Computed values

r2SCAN run on Sc3NiC4 (Immm) finished: average vibrational frequency of the scandium atoms = 270 1/cm, average vibrational frequency of the nickel atoms = 234 1/cm, average vibrational frequency of the carbon atoms = 556 1/cm